First-principles data

## As2STe2, atomically thin sheet, bilayer, one layer rotated by 180°, Te directly above S
rVV10 results
bilayer binding energy: 0.416 J/m^2

## CaIMgSb, atomically thin sheet, bilayer, one layer rotated by 180°, I directly above Ca
PET-OMat-S+D3(BJ) (machine-learned potential) results
bilayer binding energy: 0.205 J/m^2

## S2Sb2Te, atomically thin sheet, bilayer, 0° twist, S atop S
r²SCAN+D3(BJ) results
bilayer binding energy: 0.174 J/m^2

## At2Sn, atomically thin sheet, double layer, interlayer rotation 180°, At–At eclipsed across the interface
rVV10 results
bilayer binding energy: 0.185 J/m^2